AlGe (space group Pbca), temperature: 300 by hybrid DFT (HSE06) => four-phonon contribution to the total scattering rate of heat-carrying phonons at 300 K (HSE06) 7 %, Λ50 at 300 K (phonon BTE, HSE06) 115.7 nm
Cu2ZnSnTe2Se2 (space group C2) by Boltzmann equation in r²SCAN+rVV10 => relative coherence contribution to the lattice thermal conductivity at 300 K (dispersion-corrected r2SCAN) 1.00 %, mean fractional phonon linewidth ⟨Γ/ω⟩ at T = 300 K from vdW-corrected r²SCAN 1.9 %
chalcopyrite CdGeAs2, start: r²SCAN, carriers: holes by G0W0 from r²SCAN, with spin-orbit coupling where it matters, averaged at 300 K, over all directions => avg. mh* at the G0W0 level 0.19 m0 [experiment: hole mass = 0.3 m_e (chalcopyrite, 300 K)]
Hf2CoRhSb2 (space group I-42d), (103)-oriented surface, spin-unpolarized by DFT (r2SCAN) (remark: may be polar) => surface energy σ 1.9 J/m²
InSi2P (space group P21/m) by r²SCAN+rVV10 (remark: without LO-TO splitting) => highest optical phonon frequency at Γ 495 cm⁻¹
Rh2Ga9 (space group I4/m), (101) surface by DFT (r2SCAN) => surface energy σ 0.5 J/m²
Nb2Mo4O17 (space group P-1) by DFT (r2SCAN) => computed bandgap 1.9 eV
BaGa3AlThN6 (space group P1) by DFT (r2SCAN) => optical permittivity ε_opt 6.13, minimum optical phonon frequency at q = 0 73 cm⁻¹, frequency of the highest optical mode at the Γ point (LO–TO splitting included) 825 cm⁻¹, average polar-mode frequency ⟨ω⟩ 177 cm⁻¹
Ca4SnTe5 (space group P-3m1) by DFT (r2SCAN) => density 4.64 g/cm³, energy relative to the most stable decomposition products 33 meV per atom, atomisation energy per atom 3.85 eV/atom
SmAcBe2O5 (space group C2), (001) surface by DFT (r2SCAN) => surface energy σ 1.1 J/m²
KCuO2 (space group Pmmm), temperature: 300 by hybrid DFT (HSE06) => lattice thermal conductivity along the c axis at 300 K (BTE, HSE06) 2.59 W/m·K
KPbInMoO6 (space group R3) by Meep, on r²SCAN with the gap of HSE06 => WGP extinction ratio at 248 nm 31.9 dB, optical transmission through the wire-grid polarizer (WGP) at 248 nm 44 %
ZnBeTe2 (space group P-4m2) by r²SCAN+rVV10 => computed bandgap 2.0 eV
FeBe4Si (space group F-43m) by r²SCAN with the gap of HSE06, with independent particles => extinction coefficient κ of the film at a wavelength of 365 nm 2.22, index of refraction of the film at 365 nm 4.52
SrAuAl3 (space group I4mm) by DFT (r2SCAN) => density 5.67 g/cm³, energy relative to the most stable decomposition products -28 meV per atom, atomisation energy per atom 3.74 eV/atom, D(EF) 0.35 per eV per atom
Cd4ZnTe5 (space group R3m) by r²SCAN+rVV10 => r2SCAN Boltzmann-transport lattice thermal conductivity κl along the best-conducting direction at 300 K 3.79 W/m·K
HfTa4WAs6 (space group P3m1) by DFT (r2SCAN) => elastic shear modulus 112 GPa, Young's modulus 277 GPa
Pd5Al3 (space group Pbam), (201)-oriented surface by DFT (r2SCAN) => WF 4.8 eV
Ba3Al6Si2O16 (space group P1) by DFT (r2SCAN) => enthalpy of formation -3.3 eV/atom
MgHfTe2IBr (space group P3m1) by r²SCAN+D4 => volume 32 A^3/atom
Cs2HgPdF6 (space group Fm-3m), (210)-oriented surface, alt. termination by DFT (r2SCAN) (remark: perhaps lowered by a distortion) => surface energy σ 0.5 J/m²
Na3TaNb2O6 (space group P-6m2), (0001)-oriented surface by DFT (r2SCAN) (remark: may be polar) => surface energy σ 1.0 J/m²
A-type La2O3 by DFT (r2SCAN) => density 6.58 g/cm³, energy relative to the most stable decomposition products -448 meV per atom, atomisation energy per atom 6.96 eV/atom [experiment: density = 6500 kg/m³, cohesive energy = 7.052 eV per atom (heats of formation)]
NaBiSe2 (space group C2/c), (110)-oriented surface by r²SCAN+rVV10 => E_vac − E_VBM 4.8 eV